Simulation summary

Q: What does DD-RSH-CAM give for Ti on Mg's site in MgO (Fm-3m) (remark: a charge may not be stable; this method missed its lab check)?
A: The lowest stable charge is -1 e.

Q: What does r²SCAN on HSE06 geometries give for a Si_i center in diamond cubic elemental silicon (charge +1, spin 1/2, about C3v symmetry, nucleus: Si with 5 Si at 2.35 to 2.52 Å, 2.52 Å from the atom with the most spin, mean of 3 alike) (remark: this charge is never the stable one; the isotropic part lacks core polarization)?
A: The isotropic ²⁹Si hyperfine coupling a is -4.12 MHz and the axial ²⁹Si hyperfine coupling b (A∥ = a + 2b) is -0.76 MHz.

Q: What does PBEsol on r²SCAN geometries give for an extra Ru atom in amorphous Ta3N5 (charge +3, Fermi level at mid-gap, mean over cells' lowest sites) (remark: not checked against measurements; a learned potential made the glass; the glass settled further in some cells)?
A: The solution energy (against bulk Ru) is -0.36 eV and the solution energy (against a free Ru atom) is -8.13 eV.

Q: What does scalar-relativistic CCSD(T) give for the O–Tl pair (neutral atoms, isolated) (lowest electronic state found, classical scattering, repulsive part of the potential, vs. center-of-mass energy) (remark: not checked against measurements)?
A: The momentum-transfer cross section (at 100 eV) is 3.26 Å², the momentum-transfer cross section (at 300 eV) is 1.97 Å², the momentum-transfer cross section (at 1000 eV) is 1.01 Å² and the momentum-transfer cross section (at 3000 eV) is 0.488 Å².